crystal & symmetry & case & method & calculated smallest direct gap [eV] \\
\hline
Be5Pt & F-43m & -1.2% biaxial strain in the (001) plane & HSE12 & 1.188 \\